DFT results

[LDA] tetragonal intermetallic Ti2HfRh3 (P4/mmm, #123): density of states within about 0.2 eV of the Fermi energy = 0.986 states/eV per atom
[r²SCAN] trigonal Zr2S2SeTe (P3m1, #156), (0001) plane strained biaxially by +1%: calculated bandgap = 0.00 eV